Simulation summary

- scandium nitride [I4/mmm, #139], C_N, -1% biaxial strain in the (001) plane, 1/16 doping: PBE (remark: doubtful) electronic density of states near the Fermi level (within about 0.4 eV) 0.124 states/eV per atom
- TiMoS4 [P-6m2, #187], Se_S (next to 3 Ti), on 1 of 16 sublattice sites: GFN1-xTB (tight binding) (remark: doubtful: it relaxed to a cell whose proportions differ from the given one's by over 8%) electronic density of states near the Fermi level (within about 0.4 eV) 0.429 states/eV per atom